DFT results

A Zn atom (bonded to 4 O at 1.94 to 1.99 Å) (the lower in coupling of 2 such) in amorphous In-Ga-Zn-O (In:Ga:Zn = 5:1:6) (defect-free, quenched sample 7) was studied in r2SCAN (remark: such values missed their lab check; a learned potential made the glass), where its C_Q(⁶⁷Zn) equals 13.2 MHz and its electric field gradient asymmetry parameter equals 0.33.
Within LC-ωPBE-D3(BJ)/SMD//B3LYP-D4, the aqueous cleavage of the Hf-O bond of Hf(OH)3-OY(OH)2(H2O) (a cluster model of doped or mixed HfO2) by water (3 further explicit waters, in pure water, hydrolysis) (remark: this method missed its lab check; the metal has fewer neighbors than in many solids, so may react far more easily than its film; the metal may hold too few waters; ωB97M-V's barriers on metals are below measured ones; forms with a further bridge, which can be much lower, were left out) is found to have a Δ‡G at 25 °C (greatest increase from the reactants or any preceding local minimum) of 46.5 kJ/mol and a lg(k/s⁻¹) per bond from Eyring theory in pure H2O at 25 °C of 4.7.
the ALD surface step RhCl(CO)2* + O* → RhCl(CO)* + CO2* on Rh(211) with 7.5 nm⁻² of preadsorbed O (1.07 nm² cell) was studied in harmonic transition-state theory on RPBE//rev-vdW-DF2 (remark: the layer rearranges into a higher form than its reference, and a lower one may exist; the barrier may be too high, as the path starts above the reactants' lowest state; the barrier may be too low, as DFT didn't follow the whole path; may be too fast, as any rise to the separated fragments isn't counted), where its log10 of the forward reaction rate per site in s⁻¹ at unit coverages and 200 °C equals -6.3, its log10 of the forward reaction rate per site in s⁻¹ at unit coverages and 300 °C equals -2.8 and its log10 of the forward reaction rate per site in s⁻¹ at unit coverages and 400 °C equals -0.4.
Within r2SCAN, an O atom (bonded to 3 Ga at 1.88 to 1.97 Å) in amorphous In-Ga-O with In:Ga = 1:5 (defect-free, quenched sample 4) (remark: such values missed their lab check; a learned potential made the glass) is found to have a ¹⁷O quadrupolar coupling constant C_Q of 4.89 MHz and an electric field gradient asymmetry parameter of 0.57.
the reaction Al(iPr-amd)Cl2* → AlCl2* + iPr-amd* on Al/Cu-terminated θ-CuAl2(101) (iPr-amd: N,N'-diisopropylacetamidinate) was studied in optB88-vdW//rev-vdW-DF2 (remark: the same calculation in rev-vdW-DF2 missed its lab check), where its energy barrier for the surface reaction from the adsorbed initial state equals 1.04 eV and its transition-state energy referenced to the vapor-phase reactant equals -0.20 eV.
The etch step (*O)SiF3 + FNO(g) → *ONO + SiF4(g) (FNO breaking the last Si-O back bond; once the site has reacted with 1 HF) on SiO2(0001) (α-quartz, 9.7 geminal SiOH/nm²) (1.44 nm² cell) was studied in HSE06-D3(BJ)//r2SCAN+rVV10 (remark: not checked against measurements), where its initial-state adsorption energy Ead (negative for binding) equals -0.20 eV, its relative energy of the separated products (separated reactants = 0) equals 0.28 eV, its reaction energy from separated reactants to separated products at the most favorable site found equals 0.12 eV and its reaction energy ΔEr (free reactants to adsorbed products, desorption excluded) equals -0.14 eV.
A Ga atom (bonded to 5 O; 3.91 Å from the defect) at an O vacancy (charge 0; the missing O was bonded to 2 In and 1 Ga; nearest metals Ga at 1.5 Å, In at 1.9 Å, In at 2.4 Å, In at 3.2 Å and Ga at 3.3 Å) in amorphous In-Ga-O with In:Ga = 2:1 was studied in LAK on r2SCAN geometries (remark: such values missed their lab check; a learned potential made the glass), where its ⁷¹Ga quadrupolar coupling constant C_Q equals 9.4 MHz.
Within transition-state theory on rev-vdW-DF2//r2SCAN+rVV10, the reaction SiH2Cl2 → SiH2Cl* + Cl* (dissociative adsorption) on Cu(100) clean surface (1.01 nm² cell) (remark: r2SCAN+rVV10 missed its lab check on barriers) is found to have a common logarithm of the barrier-crossing frequency per free site, in s⁻¹, from the gas at 1 Torr and 300 °C of 4.2, a common logarithm of the barrier-crossing frequency per free site, in s⁻¹, from the gas at 1 Torr and 400 °C of 3.7, a common logarithm of the rate constant in s⁻¹ for the adsorbed reactant to cross the barrier at 100 °C of 9.8, a common logarithm of the rate constant in s⁻¹ for the adsorbed reactant to cross the barrier at 200 °C of 10.5, a common logarithm of the rate constant in s⁻¹ for the adsorbed reactant to cross the barrier at 300 °C of 10.9 and a common logarithm of the rate constant in s⁻¹ for the adsorbed reactant to cross the barrier at 400 °C of 11.2.